DFT results

| compound | symmetry | system | theory | remark | result |
|---|---|---|---|---|---|
| GaSb (F-43m) with 6.25% of the Ga atoms replaced by Mg (1.1×10²¹ cm⁻³) | - | periodically repeated neutral impurity, at the pure host's r2SCAN+rVV10 lattice constants, SOC not included | DFT (r2SCAN) | the same calculation in HSE06 missed its lab check | calculated doped-minus-undoped band gap difference using the host-like band edges 0.074 eV |
| solution-phase equilibrium [Sn(CH3N5)(OH)(H2O)2]⁺ ⇄ [Sn(CH2N5)(OH)(H2O)2] + H⁺ (solvent: water) | - | ligand, in any protonation state: 5-aminotetrazolate | ωB97M-V/C-PCM//B3LYP-D4 with no outer waters and a literature proton hydration energy | the same calculation in ωB97M-V/SMD missed its lab check | acid ionization constant (pK_a) at 25 °C 2.7 |
| monoclinic ZrO2 | - | Co substituting for Zr (CoZr), charge -2, spin 3/2, about C1 symmetry, nucleus: O with 2 Zr at 1.99 to 2.07 Å and 1 Co at 2.10 Å, 2.1 Å from the atom with the most spin | PBEsol on HSE06 geometries | - | isotropic hyperfine interaction with the oxygen-17 nucleus -14.2 MHz; anisotropic ¹⁷O hyperfine coupling constant b (A∥ = a + 2b) -2.94 MHz; electric quadrupole interaction constant eQV_zz/h of O-17 -1.72 MHz; N↑ − N↓ in the atom's Voronoi cell 0.047 electrons |
| Si2N2O | - | PKA on the O sublattice, sinoite lattice with c < b < a, 2-fold Si-coordinated site, cell size 200 atoms, temperature 0 K, [-0.39 1 -0.21] knock-on, 48° off the vector to a bonded neighbour, N atom 2.6 Å ahead with a lateral offset of 0.6 Å, one simulation with 22.6 eV transferred to the struck atom | r²SCAN molecular dynamics | - | primary knock-on atom (PKA) kinetic energy Ek at a simulation time of 312.36 fs 0.00 eV |
| aqueous cleavage of the Ge-O bond of Ge(GeH3)3-OGeH3 (a cluster model of germanium's native oxide) by HF with H3O⁺ | - | 3 extra explicit H2O, [preassociated etchant] = 1 M, associative mechanism | LC-ωPBE-D3(BJ)/SMD//B3LYP-D4 | this method missed its lab check; the change with temperature is unreliable | log10(k_Eyring/s⁻¹) per bond at 80 °C with 1 mol/L pre-associated etchant 9.3 |
| H transfer to the surface (SiH3N(CH3)2* → SiH2N(CH3)2* + H*) on the Si-terminated Mo3Si(110) slab with a preadsorbed F layer of 14.8 atoms nm⁻² | - | simulation cell of 1.35 nm² in the surface plane | rev-vdW-DF2 | this method missed its lab check on clean surfaces' barriers; the surface itself rearranges; the layer rearranges into a lower form than its reference; an adsorbed state may be short-lived; it may split as it lands; counts from the reactant's rearranged layer; the top may be too high, as its layer is in a higher form than the reactant's; may include a further rebuilding of the surface; the saddle is mainly another motion than the bond's breaking | reaction barrier measured from the adsorbed reactant 0.83 eV |
| decomposition of chemisorbed or physisorbed RuH2 to surface-bound RuH and H on Al/Ru-terminated RuAl(110) | - | - | harmonic transition-state theory on RPBE//rev-vdW-DF2 | - | log₁₀ of the forward rate constant kf (s⁻¹) at 200 °C 11.6; log₁₀ of the forward rate constant kf (s⁻¹) at 300 °C 11.9; log₁₀ of the forward rate constant kf (s⁻¹) at 400 °C 12.1; log₁₀(k_−1/s⁻¹), reverse step, per site with θ = 1 for each reacting adsorbate, T = 300 °C 9.5 |
| V_O near the SiO2/Ge(001) interface | - | at a depth of 0.7 Å in amorphous SiO2 from interface 2, with 1 Ge and 1 Si nearest neighbors | hybrid DFT (HSE06) | one site in one model | total spin magnetic moment (q = +2) 0.00 μB; min. Si-Ge distance across vacancy (charge state +2) 4.36 angstrom |
| glassy As2Se3 | - | reaction As-Se + NH3 → As-NH2 + H-Se of one molecule with one As-Se bond, scission of a representative 2.41 Å bond, with 3 Se around the attacked arsenic and 2 As subtending 94° at the leaving selenium | PBE0-D3(BJ) on r²SCAN+rVV10 geometries | barely checked against measurements; a learned potential made the glass; probably about 0.2 eV too low, to judge by coupled cluster on molecules; a higher saddle may lie on the way | transition-state energy relative to the gas-phase molecule and pristine glass 1.41 eV |
| amorphous InGaZnO4 with 6.9 OH per nm² | - | band of the C-C stretch of CH3 bonded to C (mixed with the twist of SiH2 bonded to N and O; Si-N stretch of NH bonded to C and Si; the 3rd highest in wavenumber of 4 such; one mode per cell) at the reacting site before the step O-SiH2(NHtBu)* + H2O → O-SiH2(OH)* + tBuNH2 (earlier: SiH2(NHtBu)2 binds at O-H and loses NHtBu as tBuNH2), 1.2 nm² cell | rev-vdW-DF2 | one small patch, and a learned potential made the glass | ⟨d⟩ of the stretching bonds 1.536 angstrom |
| HCOOH(ads) → CHOH(ads) + O(ads) on Ru(0001) at a C2H5 precoverage of 4.9 nm⁻² | - | simulation cell of 1.02 nm² in the surface plane | RPBE//rev-vdW-DF2 | not checked against measurements; the layer rearranges into a higher form than its reference, and a lower one may exist; an adsorbed state may be short-lived; the layer has a lower arrangement that the search missed; the search may have missed a lower arrangement of the layer | reaction energy for separately adsorbed reactants and products 0.09 eV |
| individual Cr atom on the (111) surface of Pt | - | - | r²SCAN+rVV10 | - | shortest interatomic distance to Pt at the equilibrium adsorption site (lowest in energy) 2.51 angstrom; height above the topmost atom of the clean surface at the most stable adsorption site 1.93 angstrom; net atomic charge from Bader analysis at the most stable site 0.94 e; abs(ms) of the adatom from Hirshfeld partitioning, lowest-energy adsorption site 3.94 μB; relative energy of the hcp site with respect to the fcc site 0.039 eV |
| rutile TiO2, clean (110) surface | - | ordered monolayer of the phosphonic acid C11H25O4P (R-PO(OH)2 → RPO3H* + H*, R = 11-hydroxyundecyl, H* on a surface anion), areal density 3.49 nm⁻², 2-molecule supercell | BEEF-vdW on rev-vdW-DF2 geometries | this kind of calculation missed its lab check; sensitive to the slab's thickness; such changes were mostly too negative; protons moved, so the layer isn't quite the equation's product | ΔΦ (vacuum level shift, no band bending) -1.56 eV |
| elementary step cyclo[CH2CH2CHCHCH2CHCHCH]* → cyclo[CH2CH2CHCHCHCHCHCH]* + H* on η2-phase CuAl(001) with mixed Al/Cu termination (lattice setting b < c < a) | - | - | harmonic transition-state theory on optB88-vdW//rev-vdW-DF2 | the same calculation in rev-vdW-DF2 missed its lab check on barriers | log₁₀ of the forward rate constant kf (s⁻¹) at 200 °C 4.5; log₁₀ of the forward rate constant kf (s⁻¹) at 300 °C 6.1; log₁₀ of the forward rate constant kf (s⁻¹) at 400 °C 7.3; log₁₀(k_−1/s⁻¹), reverse step, per site with θ = 1 for each reacting adsorbate, T = 300 °C 3.5 |
| intermediate in the aqueous oxidation of the Ge-Ge bond of GeH2(OH)-GeH3 (a cluster model of germanium) by H2O2 with HF | - | 3 further explicit waters, etchant at 1 mol/L, its parts already together, multistep oxidation; at this point: adduct | ωB97M-V/SMD//B3LYP-D4 | - | Ge-Ge Wiberg bond order (bond to the leaving group) 0.97; intrinsic atomic orbital (IAO) charge on the Ge center 0.64 e; net atomic charge of the leaving Ge from IAO population analysis 0.27 e |
| δ-Ni2Si(100) slab in which one Si atom 3.1 Å below the Ni-terminated surface is replaced by Rh | - | lattice constants ordered b < a < c | rev-vdW-DF2 | this method missed its lab check on pure metals; the clean slab may be magnetic; a whole plane shifted sideways, so it may depend on the slab's size | formation energy of substitutional Rh on the Si site (referenced to the elemental solids) 2.49 eV |
| wurtzite AlN | P63mc | B on Al's site next to Ga on Al's site, charge +1, spin 1/2, about C1 symmetry, nucleus: Al with 4 N at 1.86 to 1.88 Å, 1.88 Å from the atom with the most spin, the higher in isotropic coupling's size of 2 such | hybrid DFT (HSE06) | the sign means little, as η is near 1 | aluminum-27 nuclear quadrupole coupling eQV_zz/h -3.45 MHz; quadrupole asymmetry parameter 0.93 |
| subsurface interstitial B under the Co/Si-terminated CoSi2(110) surface | - | 1.2 B atoms/nm², most stable site up to 2.15 Å deep | rev-vdW-DF2 | a host atom moved far off its site | lowest of the three vibrational frequencies of B (host atoms fixed) 376 cm^-1; median of the three boron vibration frequencies in the rigid-lattice approximation 432 cm^-1; B local vibrational mode (LVM) frequency, highest of three, host frozen 599 cm^-1 |
| O_i at the a-SiO2/a-InGaZnO4 interface (model no. 2) | - | host a-InGaZnO4, depth from interface 2: 5.2 Å, bonded neighbors: 1 O at q = +2, 1 Si and 2 Zn at q = -2 | hybrid DFT (HSE06) | one site in one model; shallow levels aren't counted; the defect moves or rebonds away from this site; its depth differs with its charge | stable charge state q at EF = EV (amorphous InGaZnO4) 2 e; stable charge state at the CBM of amorphous InGaZnO4 -2 e |
| gas-phase ligand exchange between MoH(O)2F and SiH4 to form MoH2(O)2 and SiH3F | - | - | transition-state theory with Eckart tunneling on ωB97M-V//ωB97X-D3(BJ) | not checked against measurements | log₁₀[k∞(100 °C)/(cm³ molec⁻¹ s⁻¹)] -22.5; log₁₀[k∞(200 °C)/(cm³ molec⁻¹ s⁻¹)] -20.5; log₁₀[k∞(300 °C)/(cm³ molec⁻¹ s⁻¹)] -19.2; log₁₀[k∞(400 °C)/(cm³ molec⁻¹ s⁻¹)] -18.3 |
| shorted Hf0.5Zr0.5O2-based FeCAP (Pca21 phase, (111) orientation) with Ir(111) electrodes | - | 6 cation planes thick, ordered alloy, fcc Ir strained to fit the film, abrupt single-domain model, polarization counted from cubic fluorite, with 1 O removed for each outermost cation at its top interface, polarized toward the top interface, planes counted from the interface that the polarization points away from | r²SCAN+rVV10 | not checked against measurements | polar cation–anion offset (out of plane, cation plane no. 1) 0.09 angstrom; polar cation–anion offset (out of plane, cation plane no. 2) 0.14 angstrom; polar cation–anion offset (out of plane, cation plane no. 3) 0.13 angstrom; polar cation–anion offset (out of plane, cation plane no. 4) 0.13 angstrom; polar cation–anion offset (out of plane, cation plane no. 5) 0.12 angstrom |
| single missing O atom in a stack of monoclinic HfO2(010) between two TiN(001) electrodes with 7.5 further O atoms per nm² | - | interface 1, m-HfO2 side, 9.6 Å from the electrode's surface plane, site bonded to 4 Hf, 9.4×10¹³ /cm² | hybrid DFT (HSE06) | one site in one model; not checked against measurements | formation energy at the metal gate Fermi level, chemical potential from O2 molecules 6.40 eV; electrode scavenging energy for this O, substituting an interior N that is pushed to or towards the interface, negative if favorable 5.83 eV; oxygen scavenging energy of this site, with the O filling an existing N vacancy of the electrode (negative = favorable) 1.66 eV; reaction energy for moving this site's oxygen atom to the nearer interface (negative = exothermic) 4.13 eV |
| Si(111), with one CH3 on each top Si atom | - | O atom (in HO2Ru; bonded to Ru) of reacted RuO4 (split into HORu (with H from the slab, on C) and 3 × O (on Si)), coverage 0.87 per nm² | r²SCAN on r²SCAN+rVV10 geometries | other products may be lower; less sure, as electrons probably drifted into a level that the hole pulls down | QTAIM charge of O in the presence of the core hole, including the hole's charge -0.47 e; number of electrons gained by the adsorbate on core-hole formation from Bader analysis, which overestimates the charge transfer 0.60 |
| amorphous GaZnO_x (Ga/Zn = 1/1) | - | Ga atom (bonded to 4 O; 2.76 Å from the defect) at an O vacancy holding one H (charge +1; as H on metal; the missing O was bonded to 1 Ga and 3 Zn; nearest metals Ga at 1.9 Å, Zn at 2.1 Å, Zn at 2.7 Å, Ga at 2.8 Å and Zn at 3.1 Å) | LAK on r²SCAN geometries | such values missed their lab check; a learned potential made the glass | nuclear quadrupole coupling constant C_Q of ⁷¹Ga 20.1 MHz |